DFT results

CaIr2O6 (P-31m) was studied in GGA-PBEsol, where its net magnetic moment equals 0.22 μB/atom.